{"compound": "PbGeSi₄", "space_group": "Imm2", "method": "TASK", "hole mass (harmonic mean over directions) [m_e]": 0.138}
{"compound": "lead cadmium iodide PbCdI₄", "space_group": "P3m1", "method": "revPBE+D3(BJ)", "hole mass (harmonic mean over directions) [m_e]": 0.906}
{"compound": "CsPbClI₂", "space_group": "Pmmm", "method": "PBE", "hole mass (harmonic mean over directions) [m_e]": 0.539, "shear modulus (Hill average) [GPa]": 4.14, "Young's modulus (Hill average) [GPa]": 11.36, "Poisson's ratio (Hill average)": 0.372, "longitudinal speed of sound in a polycrystal [km/s]": 2.109}
{"compound": "rutile SnO2", "space_group": "P42/mnm", "method": "PBEsol", "hole mass (harmonic mean over directions) [m_e]": 1.368}
{"compound": "tetragonal BaTiO₃", "space_group": "P4mm", "system": "uniaxial [100] strain of -1%", "method": "GLLB-SC", "remark": "doubtful", "hole mass (harmonic mean over directions) [m_e]": 1.344}
{"compound": "ordered MgBr₁.₅Cl₀.₅", "system": "nanosheet", "method": "GLLB-SC", "hole mass (harmonic mean over directions) [m_e]": 0.838}
{"compound": "chalcopyrite AgAlSe₂", "system": "lattice fixed to that of AgGaSe₂", "method": "PBE", "hole mass (harmonic mean over directions) [m_e]": 0.365}
{"compound": "ordered InTe₀.₅Se₀.₅", "space_group": "Cm", "system": "uniaxial [100] strain of -2.4%", "method": "r²SCAN", "hole mass (harmonic mean over directions) [m_e]": 0.202}
{"compound": "In₂AlP₂Sb", "space_group": "Imm2", "method": "PBEsol", "remark": "doubtful: the gap is so narrow that the bands may be inverted", "hole mass (harmonic mean over directions) [m_e]": 0.086}
{"compound": "ordered Sc₀.₅In₀.₂₅Al₀.₂₅N", "space_group": "Cm", "system": "pressure: 2.5 GPa", "method": "PBE", "hole mass (harmonic mean over directions) [m_e]": 0.505}
{"compound": "GeBiSbTe4", "space_group": "R-3m", "system": "+2% uniaxial strain along [1-100], other dimensions held", "method": "LDA", "hole mass (harmonic mean over directions) [m_e]": 0.088}
{"compound": "magnesium zinc oxide MgZn₅O₆", "space_group": "R3", "system": "(0001) biaxial strain, ε = +2%", "method": "PBE", "hole mass (harmonic mean over directions) [m_e]": 0.568, "energy relative to the unstrained cell [meV/atom]": 5.924, "mean in-plane stress, positive in tension [GPa]": 3.894}
{"compound": "SnSi₅C₆", "space_group": "P3m1", "system": "uniaxial [112̄0] strain of -3%", "method": "PBE", "remark": "doubtful: the gap is so narrow that the bands may be inverted", "hole mass (harmonic mean over directions) [m_e]": 0.611}
{"compound": "CuAu-ordered Al₀.₅In₀.₅As", "space_group": "P4̄m2", "system": "(001) biaxial strain, ε = +2.4%", "method": "rSCAN", "hole mass (harmonic mean over directions) [m_e]": 0.159}
{"compound": "magnesium tin zinc oxide MgSnZn₂O₄", "space_group": "P4̄2m", "system": "pressure: 4 GPa", "method": "PBE", "remark": "doubtful", "hole mass (harmonic mean over directions) [m_e]": 1.709}
{"compound": "InBAsP", "space_group": "Pmn21", "method": "PBE", "remark": "doubtful: the gap is so narrow that the bands may be inverted", "hole mass (harmonic mean over directions) [m_e]": 0.202}
{"compound": "YScAlInN₄", "space_group": "Cm", "method": "rSCAN", "hole mass (harmonic mean over directions) [m_e]": 0.682}
{"compound": "ordered Hf₀.₅Zr₀.₂₅Ti₀.₂₅O₂", "space_group": "R3m", "system": "pressure: 8 GPa", "method": "r2SCAN+D3(BJ)-ATM", "hole mass (harmonic mean over directions) [m_e]": 0.745}
{"compound": "ordered ZrS₁.₅Se₀.₅", "system": "nanosheet, biaxial strain ε∥ = -0.8%", "method": "LDA (VWN)", "remark": "doubtful", "hole mass (harmonic mean over directions) [m_e]": 1.318}
{"compound": "ordered Hf₀.₄Zr₀.₆O₂", "space_group": "R3̄m", "method": "r²SCAN", "hole mass (harmonic mean over directions) [m_e]": 0.728}
{"compound": "ordered Pb₃Hg₀.₅Zn₀.₅Se₄", "space_group": "P2/m", "system": "(001) biaxial strain, ε = -2.4%", "method": "PBE", "hole mass (harmonic mean over directions) [m_e]": 0.359, "energy relative to the unstrained cell [meV/atom]": 4.929, "mean in-plane stress, positive in tension [GPa]": -1.115}
{"compound": "gold copper chloride AuCu₅Cl₆", "space_group": "P3m1", "method": "GFN1-xTB (tight binding)", "hole mass (harmonic mean over directions) [m_e]": 3.884}
{"compound": "potassium bismuth chloride KBiCl₄", "system": "nanosheet", "method": "RPBE+D3", "hole mass (harmonic mean over directions) [m_e]": 4.716}
{"compound": "ordered WS₀.₅Se₁.₅", "system": "nanosheet, uniaxially strained in-plane by +3%, normal to a shortest lattice vector, remaining dimensions unchanged", "method": "r²SCAN", "remark": "doubtful", "hole mass (harmonic mean over directions) [m_e]": 2.198}
{"compound": "yttrium gallium indium nitride YGaInN₃", "space_group": "P3m1", "method": "LDA", "remark": "doubtful", "hole mass (harmonic mean over directions) [m_e]": 0.662}
{"compound": "double perovskite Cs₂AgSbBr₆", "method": "r²SCAN", "hole mass (harmonic mean over directions) [m_e]": 0.355, "shear modulus (Hill average) [GPa]": 10.16, "Young's modulus (Hill average) [GPa]": 26.91, "elastic constant C11 [GPa]": 42.65, "elastic constant C12 [GPa]": 16.93}
{"compound": "lutetium yttrium oxide LuYO₃", "space_group": "P3m1", "method": "revPBE", "hole mass (harmonic mean over directions) [m_e]": 0.887}
{"compound": "tantalum niobium oxide TaNbO₅", "space_group": "Pm", "system": "(001) in-plane biaxial strain of +3%, no out-of-plane cell relaxation", "method": "PBEsol", "remark": "doubtful", "hole mass (harmonic mean over directions) [m_e]": 2.269, "energy relative to the unstrained cell [meV/atom]": 39.48}
{"compound": "WMo3S3Se5", "space_group": "P3m1", "system": "+2.4% biaxial strain in the (0001) plane", "method": "LDA", "remark": "doubtful: the gap is so narrow that the bands may be inverted", "hole mass (harmonic mean over directions) [m_e]": 0.774}
{"compound": "ordered Sn₀.₅Ge₀.₅Si₂N₄", "space_group": "Pm", "method": "GFN1-xTB (tight binding)", "hole mass (harmonic mean over directions) [m_e]": 2.431}
{"compound": "ScGa3O6", "space_group": "R-3", "system": "on the lattice of ScIn3O6", "method": "PBE", "hole mass (harmonic mean over directions) [m_e]": 1.058}
{"compound": "Cd2MnSeTe2", "space_group": "Imm2", "system": "-1% biaxial strain in the (001) plane", "method": "PBEsol", "remark": "doubtful: the gap is so narrow that the bands may be inverted", "hole mass (harmonic mean over directions) [m_e]": 0.114}